With TASK on r2SCAN geometries, we obtain for Zn2SnO4 (P4122) doped to 3.1×10²¹ cm⁻³ with Ga on the Zn sublattice (12.5% of sites) (periodically repeated neutral dopants, site with 6 O neighbors and point symmetry 2, r2SCAN lattice constants of the pristine host, no SOC) (remark: the same calculation in HSE06 missed its lab check; another form is close in energy, and other methods may prefer it) an optical effective mass of the electrons of 0.618 m_e and a unscreened plasma energy of 2.63 eV.
With HSE06 on r2SCAN geometries, we obtain for InGaZnO4 (R3m) with Br on 6.25% of the O sites (3.1×10²¹ cm⁻³) (crystal with Ga and Zn in separate layers, periodic array of neutral dopants, site beside 1 Ga and 3 Zn, at the undoped r2SCAN lattice, site symmetry 3m, no spin-orbit coupling) (remark: this method missed its lab check; the structure may be peculiar to so small a cell; the mass is rough, as the band is strongly mixed) an optical effective mass of the electrons of 0.643 m_e and a unscreened plasma energy of 2.56 eV.